First-principles data

Q: What does r2SCAN give for Hf5Co4 (space group C2/m)?
A: The interband imaginary permittivity ε″ at 0.5 eV is 85, the interband imaginary permittivity ε″ at 0.75 eV is 51, the interband imaginary permittivity ε″ at 1 eV is 39, the interband imaginary permittivity ε″ at 1.25 eV is 36, the interband imaginary permittivity ε″ at 1.5 eV is 32 and the interband imaginary permittivity ε″ at 2 eV is 26.